r2SCAN gives an O atom (bonded to 1 In and 3 Zn; 3.61 Å from the defect) at an O vacancy (charge +2; the missing O was bonded to 1 In and 2 Zn; nearest metals Zn at 1.9 Å, Zn at 2.3 Å, In at 2.4 Å, Zn at 3.3 Å and In at 3.3 Å) in a-InGaZnO₄ (cooling rate 270 K/ps) (remark: not checked against measurements; a learned potential made the glass; without the cell's charged background, about 0.2 eV higher per unit of positive charge; with the core hole its sign may differ) an O 1s BE shift (initial state only) vs. mean O BE of the defect-free film of 0.27 eV and an initial-state contribution to the O 1s binding energy shift, referenced to the same atom with no defect present of 0.04 eV.